Computed values

Calculations on the N2 interstitial in melt-quenched amorphous InGaZnO4 (quench rate: 3 K/ps) (at a void-edge site hosting molecular N2 at q = 0, neither N coordinated to a metal, E_F = E_C, N2 gas reference) with HISS (remark: a learned potential made the glass; not checked against measurements; without dispersion; one site in one model) yield a charged-state formation energy (q = 0) of 1.58 eV. Calculations on a near-interface C dangling bond backed by three Si, SiO2 on the polar faces of 4H-SiC, model 2 (0.8 Å into the 4H-SiC from interface 2, the C face, (000-1), of 4H-SiC against SiO2, total charge 0, reaction: C• + H2 → C-H + H) with RPBE (remark: one path at one site in one model; the same calculation in HSE06 missed its lab check) yield a forward activation energy of 0.45 eV, a back-reaction barrier, E_b,rev of 0.28 eV and a reaction energy, ΔE of 0.17 eV. With transition-state theory on r2SCAN+rVV10, we obtain for the reaction [C4H10O3P]H* + Ru(EtCp)2 → [C4H10O3P]Ru(EtCp)* + EtCpH (Ru(EtCp)2 = bis(ethylcyclopentadienyl)ruthenium) at a full inhibitor layer of butylphosphonic acid (bound by BuPO3H2 → PC4H10O3* + ½ H2; 5.4 per nm²) on bare W(110) surface (in-plane cell area 1.48 nm², pressure of the gas 10 Pa) (remark: not checked against measurements; from a constrained structure, not a true saddle; the final products' energy is unknown; with estimated vibrations) a log10 of the net rate per site in s⁻¹ at 150 °C, for this reaction in the absence of competing ones of -78.2, a log10 of the net rate per site in s⁻¹ at 250 °C, for this reaction in the absence of competing ones of -63.6 and a log10 of the net rate per site in s⁻¹ at 350 °C, for this reaction in the absence of competing ones of -53.7. With RPBE//r2SCAN+rVV10, we obtain for the reaction TiCl2* → TiCl* + Cl* (further dissociation; following TiCl4 → TiCl3* + Cl* and then TiCl3* → TiCl2* + Cl*; the grafted Ti is bonded to four Mo of the surface) on Mo(110) clean surface (lateral cell area of 1.12 nm²) (remark: not checked against measurements; the initial surface has a lower form) a reaction energy, E(products) − E(reactants) of 0.03 eV and a reaction energy into the product at the optimal site identified of -0.03 eV. With PBEsol ΔSCF on r2SCAN+rVV10 geometries, we obtain for a surface Hf atom (bonded to 6 O, and to C of the adsorbate; 1.4 Å below the adsorbate-free surface's top heavy atom) beside intact adsorbed AlMe3 on amorphous HfO2 with 6.7 OH per nm² (coverage 0.84 per nm²) (remark: its lab check passed, but had no case like this; one small patch, and a learned potential made the glass; its calibration, in a metal, may not carry over; a bond of the surface opens; less sure for a transition metal in a compound) a Hf 4f7/2 core ionization energy (relative to the vacuum level of the surface with no adsorbate, calibrated using one experimental peak) of 20.95 eV. With HSE06//r2SCAN+rVV10, we obtain for the removal of one surface atom as H2O(g) on rearranged OH-terminated amorphous Al2O3 after adsorption of 0.9 HF/nm² (A = 1.11 nm² per surface cell) (remark: not checked against measurements; a rebuilt layer, which a real surface needn't reach; an upper bound; one patch of a glass that a learned potential made) a minimum removal energy over the sites sampled, any ligands coming from the surface of 0.93 eV. With transition-state theory on r2SCAN+rVV10, we obtain for one HCl molecule in amorphous Si46N32C26H28 (SiCN:H, [H] = 21 at.%) (remark: not checked against measurements; the glass is a bond-switching model; for the intact gas, which may also react with the glass; may be too low, as a cell with no path isn't counted; uncertain by an order of magnitude or more; a real film may be far more permeable) a log10 of the permeability in mol/(m s Pa) (dilute gas, 200 °C, median from one cell) of -24.6 and a log10 of the permeability in mol/(m s Pa) (dilute gas, 400 °C, median from one cell) of -21.7. Calculations on a Zn atom (bonded to 3 O; 3.89 Å from the defect) at an O vacancy (charge +2; the missing O was bonded to 4 Zn; nearest metals Zn at 1.9 Å, Zn at 2.4 Å, Zn at 2.7 Å, Zn at 2.8 Å and Ga at 3.1 Å) in amorphous Ga-Zn oxide (Ga:Zn = 1:5) with LAK on r2SCAN geometries (remark: such values missed their lab check; a learned potential made the glass; includes a lasting rearrangement of the glass) yield a ⁶⁷Zn C_Q of 53.5 MHz.